DFT results

compound & space group & case & theory & frequency of the lowest Γ-point optical mode (negative values denote imaginary frequencies) [cm-1] \\
\hline
Ca5Te3SSe & Cm & on the lattice of Sr5Te3SSe & HSE06 & 49.06 \\